Calculated properties

elementary step MoO2(NH2)Cl2* → MoO2(NH2)Cl* + Cl* on β-Mo2N(001) (Mo/N termination) | RPBE//rev-vdW-DF2 | activation energy from the adsorbed reactant 0.07 eV
reaction SiN(CH3)2* → N(CH3)2* + Si* on Si/Ti-terminated C54-TiSi2(131) (axes a < b < c) | optB88-vdW//rev-vdW-DF2 (remark: the same calculation in rev-vdW-DF2 missed its lab check) | activation energy from the adsorbed reactant 0.31 eV
decomposition of surface-bound AlHCl2 to surface-bound AlCl2 and hydrogen adatom on Mo(110) | RPBE//rev-vdW-DF2 | activation energy from the adsorbed reactant 0.09 eV | E_TS relative to the gas-phase reactant -1.58 eV
reaction RhO(MeCp)* → RhO* + (MeCp)* on Rh(111) | optB88-vdW//rev-vdW-DF2 (remark: the same calculation in rev-vdW-DF2 missed its lab check; close to its periodic image, so may depend on the cell's size; DFT didn't follow the whole path) | activation energy from the adsorbed reactant 0.76 eV
cyclo[C(CH(CH3)2)CHCHC(CH3)(O)CHCH]_ad → cyclo[C(C(CH3)2)CHCHC(CH3)(O)CHCH]_ad + H_ad on the (10-11) surface of Ru | optB88-vdW//rev-vdW-DF2 (remark: the same calculation in rev-vdW-DF2 missed its lab check) | activation energy from the adsorbed reactant 0.28 eV
decomposition of surface-bound CH2CHOH to surface-bound CH2COH and hydrogen adatom on Ni(111) | RPBE//rev-vdW-DF2 | activation energy from the adsorbed reactant 0.60 eV | E_TS relative to the gas-phase reactant 0.51 eV
the reaction CH3CH2C* → CH3CHC* + H* on N-terminated ε-TaN(10-11) | r2SCAN+rVV10//rev-vdW-DF2 (remark: the same calculation in rev-vdW-DF2 missed its lab check; the barrier may be too low, as DFT didn't follow the whole path) | activation energy from the adsorbed reactant 0.59 eV
the reaction AlH* → Al* + H* on Al/Co-terminated CoAl(110) | r2SCAN+rVV10//rev-vdW-DF2 (remark: the same calculation in rev-vdW-DF2 missed its lab check; the slab's lower magnetic state isn't used) | activation energy from the adsorbed reactant 0.16 eV
the reaction SiCl3N(CH3)2* → SiCl2N(CH3)2* + Cl* on Ni-terminated δ-Ni2Si(100) (axes b < a < c) | rev-vdW-DF2 (remark: this method missed its lab check) | activation energy from the adsorbed reactant 0.33 eV | E_TS relative to the gas-phase reactant -1.11 eV
elementary step CH2C* → CHC* + H* on the Si-terminated (210) surface of TiSi (cell with b < c < a) | rev-vdW-DF2 (remark: this method missed its lab check) | activation energy from the adsorbed reactant 1.02 eV
the reaction Al(N(CH3)2)2I* → Al(N(CH3)2)I* + N(CH3)2* on Al/Sc-terminated Al3Sc(111) | optB88-vdW//rev-vdW-DF2 (remark: the same calculation in rev-vdW-DF2 missed its lab check) | activation energy from the adsorbed reactant 0.70 eV | E_TS relative to the gas-phase reactant -1.60 eV
breakup of surface-bound CH3NH2 into an adsorbed CH3NH fragment and one hydrogen adatom on the scandium/silicon-terminated (010) face of ScSi (c the shortest axis, b the longest) | r2SCAN+rVV10//rev-vdW-DF2 (remark: the same calculation in rev-vdW-DF2 missed its lab check; the program warned about an electronic state) | activation energy from the adsorbed reactant 1.05 eV
formation of Ti(CH3C(CH2)CH3)Br3* and H* from Ti(CH3CH(CH2)CH3)Br3* on the Al-terminated (110) facet of Al3Ti | optB88-vdW//rev-vdW-DF2 (remark: the same calculation in rev-vdW-DF2 missed its lab check; further bonds break past the saddle) | activation energy from the adsorbed reactant 0.77 eV
decomposition of surface-bound CH3N(CH3)CH2CHN(CH3)CH3 to surface-bound CH3N(CH3)CHCHN(CH3)CH3 and hydrogen adatom on Co(0001) | RPBE//rev-vdW-DF2 | activation energy from the adsorbed reactant 0.62 eV
the reaction CH3CHCH2* → CH3CHCH* + H* on Si-terminated Mo3Si(110) | RPBE//rev-vdW-DF2 | activation energy from the adsorbed reactant 0.72 eV | E_TS relative to the gas-phase reactant 0.80 eV
surface decomposition of SiHCl* to SiCl* + H* on the Si termination of tetragonal-phase MoSi2(112) | optB88-vdW//rev-vdW-DF2 (remark: the same calculation in rev-vdW-DF2 missed its lab check; the barrier may be too low, as DFT didn't follow the whole path) | activation energy from the adsorbed reactant 0.65 eV